First-principles data

Task: estimate the r²SCAN result for ordered LuI<sub>2.5</sub>Cl<sub>0.5</sub> (space group F222).
Answer: magnetic moment per atom 0.00 μB per atom

Q: What does HSE give for Ir<sub>2</sub>Rh (space group Pnma)?
A: The volume per atom is 13.8 Å³/atom.

Task: estimate the r²SCAN result for the (100) cesium lithium tungstate surface (space group I-4).
Answer: IP 7.01 eV

Task: estimate the r²SCAN result for the (101) surface of Na4Ag2O (space group I4/mmm).
Answer: work function 2.48 eV